Simulation summary

formula & case & functional & signed vertical distance of Cl above the clean slab's top atoms [Å] & distance between Cl and the closest Ni atom [Å] & Bader charge on Cl [e] & net change in the slab magnetic moment [Bohr magnetons] \\
\hline
atomic Cl on the FM Ni(111) surface & Cl coverage 2.1 atoms/nm², lowest-energy site & rev-vdW-DF2 & 1.78 & 2.27 & -0.44 & 0.0 \\